{"formula": "triclinic C20H20Cl2CoN4O10", "sg": "#2", "xc": "r2SCAN+rVV10", "bulk modulus divided by modulus of rigidity": 2.55, "compressional wave velocity [km s⁻¹]": 4.14, "transverse sound velocity [km s⁻¹]": 2.10, "mean sound velocity vm [km s⁻¹]": 2.36, "ΘD [K]": 327, "glass limit of κ_lat [W/m-K]": 1.0}
{"formula": "rhombohedral Ir6 Ta7", "sg": "#166", "case": "iridium-193 Mössbauer spectra", "xc": "r2SCAN", "Ir IS vs. Ir metal [mm/s]": 1.23}
{"formula": "Ba2PdNbO6", "sg": "Fm-3m", "xc": "r2SCAN", "unscreened Drude plasma energy [eV]": 2.69, "lowest volume plasmon energy Ep [eV]": 1.35, "width of the transparency window above the plasmon [eV]": 0.78, "absorptance averaged over the solar spectrum in the opaque limit [%]": 70, "luminous transmittance T_lum for a 10 nm thin film [%]": 83, "interband ε2 averaged over 800–2500 nm": 4.9}
{"formula": "rhombohedral O1 P1 Sc2", "sg": "#166", "xc": "r2SCAN", "unscreened Drude plasma energy [eV]": 4.73, "minimum principal-axis bare plasma energy ħω_p,min [eV]": 4.40, "lowest volume plasmon energy Ep [eV]": 16.38, "interband absorption edge [eV]": 0.50, "absorptance averaged over the solar spectrum in the opaque limit [%]": 53, "luminous transmittance T_lum for a 10 nm thin film [%]": 53}
{"formula": "InAlS2", "sg": "I4/mcm", "xc": "HSE06", "calculated band gap including spin-orbit coupling [eV]": 0.00}
{"formula": "trigonal Fr1 O8 P2 Sb1", "sg": "#147", "xc": "r2SCAN", "E_hull [meV per atom]": 0.0, "theoretical density [g/cm^3]": 4.58, "formation energy with SOC [eV atom⁻¹]": -2.170}
{"formula": "tetragonal Ca1 Y2 Zn3", "sg": "#123", "xc": "r2SCAN", "shear modulus [GPa]": 33.9, "modulus of elasticity [GPa]": 83.9, "Poisson ratio (ν)": 0.24, "theoretical density [g/cm^3]": 4.94, "hydrostatic bulk modulus [GPa]": 53.2, "universal anisotropy index A^U": 0.43}
{"formula": "hexagonal Fe1 La6 Te2", "sg": "#189", "xc": "r2SCAN+rVV10", "maximum spin moment within an atomic sphere [Bohr magnetons]": 2.54}